DFT results

r2SCAN predicts that the (301) surface of Zr3Sn2 (P4/mbm) has a surface energy of 1.50 J/m2.
r2SCAN gives the Ca3Ga2Pt2 (100) surface (Pbcm, No. 57) a surface energy of 0.83 J/m2.